Calculated properties

## 4H-SiC (space group P63mc), Zr on C's site, 4H polytype, quasi-cubic (k) C site, charge +1, 1 unpaired electron, Zr relaxed off the site, no free-carrier scattering, 1e20 defects/cm³, averaged over directions
HSE06 (partly with r²SCAN force constants) + T-matrix and Boltzmann transport results
remark: the same calculation in r2SCAN missed its lab check on dopants that give free carriers; the defect's scattering is probably a little low; leaves out scattering by the defect's spin or reorientation; from a small supercell, whose images affect the defect strongly
reduction of the lattice thermal conductivity at 300 K: 70 %
added thermal resistivity at 300 K: 5.0 m K/kW

## NF3 adsorbed on bare NiSi(010), in the setting Pnma, whose b is the shortest axis, coverage 0.89 per nm², reacted: split into N (on Ni and Si) and 3 × F (on Si), 3 F-N bonds opened
r²SCAN+rVV10 results
remark: not checked against measurements; the thin slab distorts; the surface is metastable, as it has a lower form; other products may be lower
reactive adsorption energy from the gas (negative if exothermic): -12.23 eV

## otherwise clean Si(001)-2×1, reaction SiH2* → Si* + H2(g) (elimination from an adsorbed fragment; the group's H leaves with one of its own H atoms) bridging the two atoms of one dimer (Si and Si), 2.36 nm² cell
rev-vdW-DF2//r²SCAN+rVV10 results
remark: not checked against measurements
reaction energy (to the separated products): 1.40 eV
reaction energy (to the adsorbed products, before desorption): 1.35 eV
desorption energy of the gaseous product: 0.06 eV

## alpha-Al2O3, Y_Al, net spin 1 μB at charge +1 and 0 μB at charge 0
HISS + one-dimensional multiphonon theory with HSE06 coupling results
remark: from an extrapolated curve; such values missed their lab check badly, and real capture can be far faster
direct multiphonon capture cross-section at 300 K (hole capture at charge 0): 3e-17 cm²